Simulation summary

crystal	space group	functional	formation energy [eV per atom]
Ag2GeTe2S	Cmc21	r²SCAN+rVV10	-0.09